Simulation summary

Within DFT (LDA), Mo$_{3}$S$_{4}$Se$_{2}$ (P$\bar{3}$m1) (remark: doubtful: it includes the strain energy of another functional's geometry) is found to have a heat of formation of -0.66 eV atom⁻¹.
Within DFT-PBE, MgCdSn2O6 (R3) (+1.5% uniaxial strain along [0001]) is found to have a calculated minimum direct energy gap of 1.844 eV.